With r²SCAN on r²SCAN+rVV10 geometries, we obtain for a C atom (in C5MoO5; bonded to O and Mo, and to 2 Ru of the surface; one of 2 alike) of reacted Mo(CO)6 (split into C5MoO5 (on Al and Ru) and CO (on Al and Ru)) on bare RuAl(110) (coverage 1.00 per nm²) (remark: other products may be lower) a ground-state partial charge on C from Bader analysis of 0.31 e, a C Bader charge (core-hole state, incl. hole charge) of -0.33 e, a Bader electron gain ΔN of the adsorbate in response to core ionization (overestimates the transferred charge) of 1.00 and a difference between the highest and lowest initial-state C 1s shifts of like atoms of 0.18 eV. With r²SCAN, we obtain for the B_{i} defect in ordered Ga0.125Al0.875N (Cm) (ordered alloy) (remark: the spin is unsure; a lower state may be missing) a B local moment for q = 0 (PAW sphere) of 0.18 Bohr magnetons. With transition-state theory on HSE06-D3(BJ)//r²SCAN+rVV10, we obtain for the reaction O-H* + HfCl4 → O-HfCl3* + HCl at a full inhibitor layer of 1,2,4-triazole (bound by triazole + OH* → C2H2N3* + H2O; 3.4 per nm²) on amorphous SiO2 with 4.1 OH/nm² (cell footprint 1.45 nm², gas pressure set to 10 Pa) (remark: not checked against measurements; one patch of a glass that a learned potential made; the slab has a lower form; with estimated vibrations) a log₁₀ of the net reaction rate per surface site (s⁻¹) at 150 °C, side reactions ignored of -17.2, a log₁₀ of the net reaction rate per surface site (s⁻¹) at 250 °C, side reactions ignored of -11.4 and a log₁₀ of the net reaction rate per surface site (s⁻¹) at 350 °C, side reactions ignored of -8.8. With optB86b-vdW on r²SCAN geometries, we obtain for the Al_{Ti} defect in pentatitanium trisilicide (P63/mcm) (most stable of the symmetry-inequivalent sites) (remark: not checked against measurements) an E_sol(Al), μ_Al = E_bulk(Al), μ_Ti = E_bulk(Ti) of 1.20 eV. With r²SCAN, we obtain for a Ga atom (neighbours O at 1.84, 1.87 and 1.89 Å; nearest metal Ga at 3.01 Å; 1.67 Å from the defect) with the most spin in its sphere at an O vacancy (charge +1; the missing O was bonded to 3 Ga; nearest metals Ga at 1.7 Å, Ga at 2.1 Å, Ga at 2.4 Å, Ga at 3.2 Å and Ga at 3.4 Å) in amorphous Ga2O3 (remark: a learned potential made the glass; this form is never the stable one in HSE06) a s-orbital spin population in the atom's PAW sphere of 0.183 electrons, a p-projected spin density integrated over the atomic PAW sphere of 0.128 electrons and an on-site d spin population (PAW sphere) of -0.002 electrons. Calculations on the appearance of Cl⁺ from gaseous RuFCl under electron impact (co-products: RuF + 2 e⁻) with PBE0-D3(BJ)//ωB97X-D3(BJ) (remark: not checked against measurements) yield a thermochemical reaction threshold ΔE(0 K) of 17.28 eV. With r²SCAN-D4//ωB97X-D3(BJ), we obtain for the gas-phase oxygen transfer Co(CO)3 + N2O → CoO(CO)3 + N2 (remark: the same calculation in ωB97M-V missed its lab check on activation energies; spin-contaminated) a transition-state enthalpy at 298 K (relative to the separated reactants, doublet path, step 1 of 2) of 96.9 kJ/mol. With rev-vdW-DF2, we obtain for CH2C(O)CHC(CH2)O* → CH2C(O)CHC(CH)O* + H* on Rh(111) already carrying 3.0 × 10¹⁴ I adatoms/cm² (surface cell area 1.01 nm²) (remark: this method missed its lab check on clean surfaces' barriers) an ETS − EIS, with the adsorbed reactant as initial state of 1.05 eV, a reverse activation barrier from the separately adsorbed products of 0.64 eV and a transition-state destabilisation relative to the clean surface, both energies referenced to the gas (positive = less stable) of 0.21 eV. Calculations on the reaction OctSH → C8H17S* + H* (by S-H scission; OctSH = 1-octanethiol) on bare Ru(0001) surface (1.57 nm² supercell) with r²SCAN+rVV10 (remark: not checked against measurements) yield an adsorbed-product state energy with respect to the isolated reactants (with annealing of the surface) of -3.98 eV. Calculations on the gas-phase electron-impact dissociative ionization e + GeF(OH) → Ge(OH)⁺ + F + 2e with r²SCAN-D4//ωB97X-D3(BJ) (remark: not checked against measurements) yield a thermochemical reaction threshold ΔE(0 K) of 12.63 eV. With HSE06 on r²SCAN geometries, we obtain for an O atom (bonded to 2 Ga and 1 Zn; 3.76 Å from the defect) at interstitial H (charge +1; as a hydroxyl; nearest metals Ga at 2.3 Å, Zn at 2.5 Å, Zn at 2.9 Å, In at 3.0 Å and In at 3.1 Å) in a-InGaZnO (In:Ga:Zn = 2:2:1) (remark: such values missed their lab check; a learned potential made the glass) an oxygen-17 quadrupolar coupling C_Q of 5.25 MHz. With HSE06 on r²SCAN geometries, we obtain for Ge (Fd-3m) with B on 1.85% of the Ge sites (8.1×10²⁰ cm⁻³) (periodic array of neutral dopants, at the undoped r2SCAN lattice, no spin-orbit coupling, conduction band edge taken at L) (remark: not checked against measurements) an rms hole–defect scattering matrix element of the dopant multiplied by supercell volume Ω, for q = 0.64 Å⁻¹ at 0.47 eV from the valence band maximum of 8 eV Å³. With r²SCAN+rVV10, we obtain for the reaction C4H9S* + H2 → BuSH + H* at a full inhibitor layer of butanethiol (bound by BuSH → C4H9S* + ½ H2; 6.1 per nm²) on bare Cu(111) surface (1.48 nm² supercell) (remark: this method missed its lab check on layers' densities and losses) an energy of the adsorbed products relative to the separated reactants of 0.73 eV, a ΔEr for non-interacting reactants going to non-interacting products of 1.69 eV, a reaction energy including product desorption, relative to the separated reactants, with the surface annealed of 1.40 eV and a desorption energy of the gaseous by-product of 0.97 eV. With ωB97X-D3(BJ), we obtain for gaseous WCl4Br⁺ (singlet, cation of: bromotetrachlorotungsten) a net atomic charge of tungsten in the Hirshfeld scheme of 0.63 e, a lowest Hirshfeld partial charge on any Cl atom of 0.03 e, a Hirshfeld charge of the most positive chlorine atom of 0.07 e and a net atomic charge of bromine in the Hirshfeld scheme of 0.17 e. With rev-vdW-DF2, we obtain for the band of the symmetric N-H stretch of NH2 bonded to Si (one mode per cell) at the reacting site before the step N-MoF5* + N2H4 → N-MoF4(NHNH2)* + HF (earlier: MoF6 binds at N-H and loses F as HF; one surface proton had also moved) on β-Si3N4(0001) with 6.0 NH2/nm² and 6.0 NH/nm² (cell area 1.5 nm²) (remark: such values missed their lab check in r2SCAN+rVV10) a harmonic normal-mode frequency of 3402 cm-1. Calculations on the initial uptake of trimethylaluminium after the inhibitor acetic acid (100 Pa; a full layer wherever it stays) on bare copper(111) versus amorphous Al2O3, OH coverage 7.2 nm⁻² (under 10 Pa of precursor) with transition-state theory on optB88-vdW//r²SCAN+rVV10 (no better than guessing on published processes) (remark: r2SCAN+rVV10 missed its lab check on sticking probabilities; first steps on ideal surfaces, not a film's selectivity; one patch of a glass that a learned potential made; the limits are for a further step that takes 1 s or no time; the slab has a lower form; this approach missed its lab check on selectivity; uptake on Al2O3 is rough; uptake on Cu(111) is rough) yield a lower limit of log_10[R_uptake(Cu(111))/R_uptake(Al2O3)] at 150 °C of -4.7 and an upper bound of log_10(r_Cu(111)/r_Al2O3), r = uptake rate, at 150 °C of 1.2. With optB88-vdW//r²SCAN+rVV10, we obtain for the reaction Ru(chd)(CO)3 → C9H7O3Ru* + H* (by C-H scission; Ru(chd)(CO)3 = tricarbonyl(1,3-cyclohexadiene)ruthenium) on clean C54-TiSi2(001) surface (1.57 nm² supercell) (remark: not checked against measurements; the product is barely a minimum; the slab has a lower form) an energy of the adsorbed products relative to the separated reactants of -1.98 eV. Calculations on Si–Si bond cleavage by water in the Si cluster model Si(SiH3)3-SiH3 in the aqueous phase (microsolvated by 3 additional waters, in pure water, direct adduct-free channel) with LC-ωPBE-D3(BJ)/SMD//B3LYP-D4 (remark: this method missed its lab check; the change with temperature is unreliable) yield a log10 of the Eyring rate constant per bond (s⁻¹) in pure water at 80 °C of -13.1 and a log10 of the Eyring rate constant per bond (s⁻¹) in pure water at 160 °C of -9.7. Calculations on the gas-phase ion-pair formation e⁻ + Ru(chd)(CO)3 → Ru(chd)(CO)2⁻ + CO⁺ + e⁻ (chd: 1,3-cyclohexadiene) with B2GP-PLYP-D3(BJ)//ωB97X-D3(BJ) (remark: not checked against measurements) yield a thermochemical reaction threshold ΔE(0 K) of 14.63 eV. Calculations on a C atom (bonded to 3 H and C; one of 4 alike) of intact adsorbed Si(OEt)4 on amorphous HfO2 with 6.7 OH groups/nm² (coverage 0.84 × 10¹⁴ cm⁻²) with r²SCAN+rVV10 (remark: one small patch, and a learned potential made the glass; a bond of the surface opens) yield a bond length d(C-H) of 1.09 angstrom, a C–C bond length of 1.51 angstrom and a z coordinate relative to the highest non-hydrogen atom of the slab without adsorbate of 1.2 angstrom. With r²SCAN, we obtain for O vacancy with added N near the amorphous Al2O3/amorphous InGaZnO4 interface (depth in a-Al2O3 = 0.4 Å, relative to interface 2) (remark: one site in one model; includes a wider rearrangement of the stack; not checked against measurements) a detachment energy of nitrogen as a free atom, with the charge state staying at +1 of 4.14 eV. Calculations on the Σ25 (534)[11-2] symmetric tilt grain boundary in bcc Mo with PBEsol (remark: not checked against measurements) yield a work of separation of 4.90 J/m^2. With ωB97M-V/SMD//B3LYP-D4, we obtain for the third transition state in the aqueous oxidation of the Ge-Si bond of Ge(SiH3)2(OH)-SiH3 (a cluster model of SiGe) by H2O2 (3 further explicit waters, etchant at 1 mol/L, multistep oxidation; at this point: Ge-O forms, O-O breaks and 2 H transfers) a Wiberg bond order (WBO) of the germanium–silicon bond to the leaving group of 0.20, an IAO-derived charge of the germanium center of 0.08 e, a leaving Si atom charge (IAO) of 0.92 e and a WBI of the forming Ge–O bond of 0.18. Calculations on an As dangling bond (backed by two Ga and one In) with added F near the interface of Al2O3 on In0.5Ga0.5As(110) (1.0 Å into the In0.5Ga0.5As from interface 2, the lower (110) face of In0.5Ga0.5As against Al2O3) with HSE06 (remark: one site in one model; the passivant doesn't stay bonded at the defect; the defect moves or rebonds away from this site) yield a net spin magnetic moment in charge state -2 of 0.00 Bohr magnetons, a F–Ga bond length, the shortest bond of the F atom, in charge state -2 of 1.919 angstrom and an IAO charge of the F atom, charge state -2 of -0.55 e.